First-principles data

* rhombohedral Bi2 Ge1 Sn1 Te5 [R3m, rhombohedral]: r2SCAN0 calculated lowest direct band-gap energy E_dir 0.987 eV